DFT results

UMo4C4 [I4/m] / GGA-PBEsol / calculated density 10.42 g/cm³ / mean distance to the closest neighbouring atom 2.130 Å / lattice parameter along the a axis 8.330 Å / c-axis length 3.077 Å / mean distance d_avg of the 4 nearest atoms from the Mo site 2.094 Å
Ni2Co4WMo [Cmmm], +1.2% (010) biaxial strain / v2-sregTM / DOS within ~0.2 eV of EF 1.142 states/eV per atom
AgMnSc2C [P4/mmm] / LDA (remark: not the ground state; doubtful) / Hill-averaged shear modulus GH 74.29 GPa / Hill Young's modulus EH 190.9 GPa / C11 281.7 GPa / C12 38.21 GPa / C13 76.49 GPa / C33 419.9 GPa
VTi2SSe5 [P3m1], with the lattice vectors of Hf2VSSe5 / r²SCAN+D3(BJ) / DOS within ~0.2 eV of EF 0.287 states/eV per atom / spin polarization P close to the Fermi level 60.96 % / maximum site-projected spin moment 1.483 Bohr magnetons
AsVO4 [I41/a] / SCAN / calculated bandgap energy 1.39 eV
C5Cl3MnO5Sn [P21/c], -1% (001) biaxial strain / rVV10 / strain energy per atom 0.305 meV/atom / ⟨σ∥⟩ (tension positive) -0.252 GPa
Mg4HgSe2Te3 [R3m], +1.6% [11-20] uniaxial strain, lateral dimensions fixed / AM05 / calculated lowest direct bandgap 0.933 eV
MoTi [Fd-3m] / r²SCAN+SOC / cell volume per atom 15.9 A^3/atom
D8m Mo5Si3, at a pressure of 6 GPa / GGA-PBEsol / calculated bandgap energy 0.00 eV; vs measured: Mo5Si3 (I4/mcm) at ambient pressure: band gap = 0 eV (metallic, no gap)
CoMo5Ta2 [Pmmm] / GGA-PBEsol / formation energy from the elements -0.05 eV atom⁻¹
Sn4SbAs2 [P1] / PET-OMat-S (machine-learned potential) / cell volume per atom 31.5 A^3/atom
C5H8Te3 [C2/c], at a pressure of 4 GPa / r²SCAN+D3(BJ) / cell volume per atom 12.0 A^3/atom
NiGaF6 [R-3], spins alternating (10-11) planes / HSE / total magnetic moment per atom 0.00 μB per atom
La2O3 [Pnma] / TASK / CBM effective mass 0.83 m₀
Co2MnTa [P4/mmm], moments aligned ↑↑↓ / BLYP / maximum site-projected spin moment 1.696 Bohr magnetons
PbNbTiHf [P4mm] / r²SCAN+SOC / DOS within ~0.2 eV of EF 0.632 states/eV per atom / mean carrier speed at the Fermi energy 3.813 10⁵ m/s
Hf8NiCu3 [P4/mmm] / PET-OMat-S (machine-learned potential) / cell volume per atom 18.5 A^3/atom
Co3Sb [Pm-3m] / vdW-DF-cx / C44 141.6 GPa / VRH Poisson's ratio 0.271 / vL (polycrystal) 6.042 km s⁻¹ / polycrystalline shear wave velocity 3.388 km s⁻¹ / Debye characteristic temperature from elastic data 484.8 K
Cu2C2N2SeS [Pm] / r²SCAN / directional harmonic mean hole mass ⟨1/mh*⟩⁻¹ 0.584 m₀
Kr [Im-3m] / HSE06+D3 / cell volume per atom 55.5 A^3/atom
Mn6CrTi5 [Immm], [010] axis strained uniaxially by -1.5% / GGA-PBEsol / DOS within ~0.4 eV of EF 0.924 states/eV per atom / strain energy per atom 3.131 meV/atom / uniaxial tensile stress (negative in compression) -5.312 GPa
Hg2Zn3S4Te [Imm2], (001) in-plane biaxial strain of +1.6%, no out-of-plane cell relaxation / r²SCAN / mean distance to the closest neighbouring atom 2.457 Å / shortest bond length from Te to its first coordination sphere 2.622 Å / longest Te bond length in the first coordination shell 2.808 Å
MnFe2Pt2Ni5 [P4mm] / GGA-PBEsol / total magnetic moment per atom 1.19 μB per atom
Re5Ta4Ti [P4/mmm] / HSE (remark: without LO-TO splitting) / top zone-centre optical mode 338 1/cm